[HSE06 hybrid DFT] AlVO4 (P-1): calculated direct band gap = 4.76 eV
[r2SCAN meta-GGA] Mn-Rh-Ga compound MnRh₂Ga₃ (P3̄m1): formation energy per atom = -0.51 eV atom⁻¹
[r2SCAN+U+rVV10] PbTi₄Ge₆MoF₃₂ (Pm): V/N = 14.8 Å³ per atom
[r2SCAN+rVV10] Mg-In compound Mg₃In₄ (I4/mmm), (107) facet: E_vac − EF = 3.86 eV